[r²SCAN] HfVF6 (space group Fm-3m) (remark: without LO-TO splitting): highest Γ-point phonon frequency = 653 cm^-1
[r²SCAN] La3SbBiAs (space group C2/c): V/N = 34.0 Å3/atom
[GGA-PBEsol] Ca2AuO2Cl (space group R-3m): V/N = 18.5 Å3/atom
[LDA] Y2Au2Te (space group P-6m2): average DOS within approximately ±0.2 eV of the Fermi level = 0.973 states/eV per atom
[OFR2] InNiSn (space group F-43m): V/N = 19.3 Å3/atom
[OFR2] ordered SrSe0.5S0.5 (space group P4/mmm): enthalpy of mixing ΔH_mix from the Fm-3m end members SrS and SrSe = 13.66 meV per atom
[r²SCAN] In2Ga2Al2SbAs5 (space group P1): theoretical electronic band gap = 0.87 eV
[HSE12s] BaSrNi4 (space group Immm) (remark: doubtful: the average over energy may be far from the value at the Fermi level itself, and can even change the other way): average DOS within approximately ±0.2 eV of the Fermi level = 0.313 states/eV per atom